DFT results

compound	symmetry	case	theory	result
TaPd	P4/nmm	Zr substituting for Ta, 1 in 16	r²SCAN	N(E) within ~0.4 eV of E_F 0.514 states/eV per atom
Ca2FeWO6	#146	Ta(W), 1/4 substitution	r²SCAN	N(E) within ~0.4 eV of E_F 0.141 states/eV per atom; spin polarization P close to the Fermi level -99.91 %; M_tot per cell 17 μ_B; largest on-site spin moment 3.775 μ_B
Ti4InGeC2	P-6m2	neutral In vacancy, 32-atom cell	HSE	N(E) within ~0.4 eV of E_F 0.380 states/eV per atom
ScV3Ru4	P4/mmm	-	r²SCAN+rVV10	N(E) within ~0.4 eV of E_F 1.149 states/eV per atom
MgY3Pd4	#123	neutral Pd(Mg), 32 atoms/cell	HSE	N(E) within ~0.4 eV of E_F 0.423 states/eV per atom
delta-WN	P-6m2	B substituting for N, 12.5% B	WC	N(E) within ~0.4 eV of E_F 0.442 states/eV per atom
BaCuBi	#187	neutral V(Bi), 24 atoms/cell	r²SCAN	N(E) within ~0.4 eV of E_F 0.435 states/eV per atom
Hf3GaC	Cmcm	-	rMS-RPBEl	N(E) within ~0.4 eV of E_F 0.543 states/eV per atom
LaZrPd6	#123	-	DFT-LDA	N(E) within ~0.4 eV of E_F 0.225 states/eV per atom
SrNi3Si2	#194	neutral V(Sr), 36 atoms/cell	mBEEF	N(E) within ~0.4 eV of E_F 0.463 states/eV per atom
MgZn2-type ScTc2	-	Zr(Sc), 1/12 substitution	SCAN+rVV10	N(E) within ~0.4 eV of E_F 0.828 states/eV per atom
Sr2Pt3Sn	#166	Ba(Sr), 1/8 substitution	vdW-DF-C09	N(E) within ~0.4 eV of E_F 0.453 states/eV per atom
Ta3Ni	#223	-	r²SCAN	N(E) within ~0.4 eV of E_F 0.980 states/eV per atom
Ti8N3O	C2/m	C substituting for N (site 1 of 2), 1 in 9	r²SCAN	N(E) within ~0.4 eV of E_F 0.699 states/eV per atom
cubic Pt3Al	-	Be(Al), 1/8 substitution	r²SCAN	N(E) within ~0.4 eV of E_F 0.607 states/eV per atom
Ta2NbWS8	#187	Fe(W), 1/4 substitution	r²SCAN+rVV10	N(E) within ~0.4 eV of E_F 0.383 states/eV per atom; spin polarization P close to the Fermi level -42.81 %; M_tot per cell 6.784 μ_B; largest on-site spin moment 2.715 μ_B